Simulation summary

crystal & space group & case & theory & remark & result \\
\hline
Mo–O bond cleavage in adsorbed MoO on Mo(110), leaving Mo* and O* & - & - & RPBE//rev-vdW-DF2 & this method puts whole depositions too far uphill & energy of reaction with all species adsorbed separately -0.53 eV \\
c-BP & - & W$_{\mathrm{B}}$ center & DD-RSH-CAM & - & highest stable charge state 1 e; lowest thermodynamically stable charge state -1 e \\
m-ZrO$_2$(-111) hydroxylated with 4.5 bridging OH nm⁻² & - & reaction Hf(NMe2)4 → Hf(NMe2)3* + NMe2* (Hf(NMe2)4 = tetrakis(dimethylamido)hafnium), 1.33 nm² cell & r2SCAN+rVV10 & - & Bader charge on the reacting Zr atom in the transition state 2.65 e; Bader charge on the reacting O atom in the transition state -1.37 e; Bader charge on the reacting Hf atom in the transition state 2.55 e; Bader charge on the reacting N atom in the transition state -1.22 e \\
fluorinated monoclinic HfO$_2$(-111) surface with 18.3 F atoms per nm² & - & one impact of a neutral 35 eV Ar atom, incident along the normal, aimed at a point 0.1 Å from the highest Hf atom, on a line that passes 0.54 Å from F 1.8 Å above the top and 0.10 Å from Hf at the top, slab at 0 K & PBEsol on r2SCAN geometries & not checked against measurements; one trajectory, not a mean & net impact-induced energy change after slab relaxation, counting departed species at rest and taking the unimpacted slab plus free projectile as zero 1.79 eV \\
amorphous phase of In-Ga-Zn-O with 1:3:2 cation stoichiometry & - & Ga atom (bonded to 5 O; 2.47 Å from the defect) at an O vacancy holding two H (charge +2; as one H on metal and a hydroxyl; the missing O was bonded to 1 In, 1 Ga and 2 Zn; nearest metals Ga at 1.7 Å, Zn at 2.1 Å, Zn at 2.3 Å, In at 2.8 Å and Ga at 3.5 Å) & DFT (r2SCAN) & such values missed their lab check; a learned potential made the glass & ⁷¹Ga C_Q -13.8 MHz; quadrupole asymmetry parameter η 0.61 \\
amorphous SiO$_2$ with 4.1 OH groups/nm² & - & F atom (in F3W; bonded to W; accepting an H bond from O; one of 3 alike) of the adsorbed product of the step O-H* + (O)2WF4* → (O)3WF3* + HF (earlier: WF6 binds at O-H and loses F as HF, then the grafted group loses F as HF to another O-H), coverage 0.69 per nm² & r2SCAN ΔSCF on r2SCAN+rVV10 geometries & not checked against measurements; one small patch, and a learned potential made the glass; the surface is metastable, as it has a lower form; the product may have lower forms & F 1s core-electron binding energy shift (ΔCEBE) relative to F bound to W in an isolated WF$_6$ molecule -1.79 eV; F 1s binding-energy shift excluding final-state relaxation, relative to F bound to W in gaseous WF$_6$ -0.83 eV; final-state contribution to the F 1s core-level shift relative to F bonded to W in gas-phase WF$_6$ -0.96 eV \\
amorphous Si3N4 with 4.3 NH2 and 4.3 NH per nm² & - & reaction Si(OH)(OtBu)3 → C12H27O4Si* + H* (by O-H scission, opening one of the surface's Si-N bonds; Si(OH)(OtBu)3 = tris(tert-butoxy)(hydroxy)silane), 1.16 nm² cell, gas at 10 Pa & transition-state theory on ωB97M-V//r2SCAN+rVV10 & r2SCAN+rVV10 missed its lab check on sticking probabilities; a lower path may exist; crowded by its periodic images; its edge-sharing tetrahedra may be unusually reactive; one patch of a glass that a learned potential made; the product can fall back, so it assumes a further step that takes 1 s; the slab has a lower form & log10 of the net turnover frequency in s⁻¹ at 150 °C, neglecting competing reactions 1.9; log10 of the net turnover frequency in s⁻¹ at 250 °C, neglecting competing reactions 1.6; log10 of the net turnover frequency in s⁻¹ at 350 °C, neglecting competing reactions -1.2; log10 of the net turnover frequency in s⁻¹ at 450 °C, neglecting competing reactions -3.2 \\
the gas-phase dissociative ionization e⁻ + MnBr2 → MnBr + Br⁺ + 2 e⁻ & - & - & ωB97M-V//ωB97X-D3(BJ) & not checked against measurements & E$_{th}$ (thermochemical, 0 K) 15.65 eV \\
GaN & - & Pd$_{\mathrm{Ga}}$ center & DFT (r2SCAN) & - & shortest Pd–N bond length, q = +2 1.99 Å; off-centre displacement of the Pd atom at charge +2 0.05 Å; shortest Pd–N bond length, q = +1 2.03 Å; off-centre displacement of the Pd atom at charge +1 0.02 Å; shortest Pd–N bond length, q = 0 2.09 Å; off-centre displacement of the Pd atom at charge 0 0.02 Å \\
gas-phase reaction Rh(Me-amd)(CO)2 → Rh(Me-amd)(CO) + CO & - & Me-amd: N,N'-dimethylacetamidinate & rev-vdW-DF2//PBE0-D3(BJ) & not checked against measurements & molar reaction enthalpy at 298 K 231.9 kJ/mol \\
La- and Nb-codoped o-ZrO$_2$ (Pca2₁), La at 3.12% and Nb at 3.12% of the cation sublattice & - & stress-free, one quasi-random Zr30LaNbO64 cell, uniform polarization reversal through the tetragonal structure & DFT (r2SCAN) & the same calculation in r2SCAN+rVV10 missed its lab check; real films switch at far lower fields & ideal coercive field from the steepest point of the switching energy profile, forward 8.9 MV/cm; theoretical intrinsic coercivity from the steepest slope of the polarization-reversal path, backward 8.8 MV/cm \\
perovskite SrTiO3 with 7 Ba for Sr in 8 formula units & - & one quasi-random cell, stress-free, space group R3m, pseudocubic axes a ≤ b ≤ c, single domain at 0 K and fixed strain & DFT-PBEsol & the same calculation in r2SCAN+rVV10 missed its lab check; seems to include a switch that may be irreversible; the cell is polar, so this may be a frozen ferroelectric's response; omits the quantum motion that keeps real SrTiO3 non-polar & large-signal ε$_r$ (E ∥ c, ±1 MV/cm) 284; induced dipole moment per unit volume at 1 MV/cm along +c or −c, whichever is dielectrically stiffer 4.70 μC cm⁻²; W$_{st}$ at 1 MV/cm (along c, stiffer sense) 2.21 J/cm³; field-induced polarization at 1 MV/cm along c (softer field polarity) 45.47 μC cm⁻²; electrostatic energy density stored under a field of 1 MV/cm applied in the softer sense of the c axis 4.78 J/cm³ \\
3C-SiC & F-43m & Pd on C's site, charge +2, no free-carrier scattering, 1e20 defects/cm³ & r2SCAN + T-matrix and Boltzmann transport & this method missed its lab check on dopants that give free carriers; may not be converged in the phonon mesh & phonon thermal conductivity at 300 K with the defect's mass mismatch but unchanged force constants 203 W/(m·K) \\
amorphous Al$_2$O$_3$ with 7.2 OH/nm² & - & bis(cyclopentadienyl)dimethylhafnium adsorbed, 1.11 nm² cell, gas at 10 Pa & transition-state theory on optB88-vdW//r2SCAN+rVV10 & not checked against measurements; includes a surface proton's move; one patch of a glass that a learned potential made; the slab has a lower form & common logarithm of the fraction of sites occupied by the intact molecule at equilibrium at 250 °C, disregarding reactions -6.4 \\
low-density a-InGaZnO$_4$ (ρ = 5.24 g/cm³) & - & O atom (of a hydroxyl; neighbours In at 2.12 Å (which has 5 O), Zn at 2.19 Å (5 O), In at 2.32 Å (5 O); H at 0.967 Å; 0.97 Å from the defect) at interstitial H (charge -1; as a hydroxyl; nearest metals Zn at 2.4 Å, In at 2.7 Å, Zn at 2.8 Å, In at 2.9 Å and In at 2.9 Å) & DFT (r2SCAN) & not checked against measurements; a learned potential made the glass; it may ionize in a larger cell; metals trap two of the electrons, and in HSE06 such forms are almost never as stable as charge +1; without the cell's charged background, about 0.2 eV higher per unit of positive charge; with the core hole its sign may differ & initial-state oxygen 1s core-electron binding energy minus its mean value in the film without defects 0.72 eV; O 1s binding energy shift in the initial-state approximation, relative to the same atom without the defect 0.85 eV \\
HCO* → CO* + H* on N/Ti-terminated TiN(100) & - & - & harmonic transition-state theory on r2SCAN+rVV10//rev-vdW-DF2 & the same calculation in rev-vdW-DF2 missed its lab check on barriers & 200 °C forward rate constant, log10(k/s⁻¹) 9.7; 300 °C forward rate constant, log10(k/s⁻¹) 10.5; 400 °C forward rate constant, log10(k/s⁻¹) 11.1; log10 of the reverse reaction rate per site in s⁻¹ at unit coverages and 300 °C 10.0 \\
rhombohedral BaTiO$_3$ & R3m & Cu$_{\mathrm{Ti}}$ center, with the pure elements as reservoirs & r2SCAN with HSE06 band edges & not checked against measurements & formation energy with the Fermi level at midgap 8.82 eV; preferred defect charge q with the electron chemical potential at mid-gap -2 e \\
bare Rh(111) & - & reaction SiH2Cl2 → SiH2Cl* + Cl* (dissociative adsorption), 0.99 nm² cell & RPBE//r2SCAN+rVV10 & not checked against measurements; its electronic state is in doubt; r2SCAN+rVV10's magnetism here may be an artefact & reactant adsorption energy (negative if bound) 0.32 eV \\
the gas-phase reaction [AgCl]2 → 2 AgCl & - & - & a collision-limit estimate on CCSD(T)//PBE0-D3(BJ) & not checked against measurements & common logarithm of an upper bound on the high-pressure-limit rate constant in s⁻¹ at 200 °C -3.1; common logarithm of an upper bound on the high-pressure-limit rate constant in s⁻¹ at 300 °C 0.3; common logarithm of an upper bound on the high-pressure-limit rate constant in s⁻¹ at 400 °C 2.7 \\
gaseous ZrFCl2 & - & name: dichlorofluorozirconium & ωB97M-V//ωB97X-D3(BJ) & a ground state's spin is unsure & energy change on structural relaxation of the anion after vertical electron attachment -0.08 eV \\
neutral complex [CoF$_3$(H$_2$O)$_3$] in water & - & octahedral, singlet & B3LYP-D4/C-PCM with no outer waters & - & shortest bond distance d(Co–F) 1.824 Å; longest Co–F bond length 1.845 Å; shortest bond distance between cobalt and an aqua ligand 1.931 Å; maximum Co–O distance to coordinated water 1.957 Å \\
gas-phase reaction ZnCl(NEt2) → ZnCl(NHEt) + C2H4 & - & - & r2SCAN-D4//PBE0-D3(BJ) & not checked against measurements & one-step enthalpic barrier at 298 K 256.8 kJ/mol \\
SiH$_3$_ad on the Si termination of tetragonal MoSi$_2$(112) already bearing Mo adatoms at an areal density of 19.4 nm⁻² & - & 1.24 nm² cell & optB88-vdW//rev-vdW-DF2 & the same calculation in rev-vdW-DF2 missed its lab check on clean surfaces; the surface itself rearranges; an adsorbed state may be short-lived & formation energy ΔE$_f$ with respect to gaseous SiH$_4$ and H$_2$ -2.21 eV; change in E$_{ads}$ with respect to the pristine surface (positive = less strongly bound) -1.41 eV \\
wurtzite AlN with Ca on 8.33% of the cation sites and Si on 8.33% of the cation sites & - & stress-free, one quasi-random Al40Ca4Si4N48 cell & r2SCAN+rVV10 & not checked against measurements & a 3.141 Å; c-axis lattice parameter 5.034 Å \\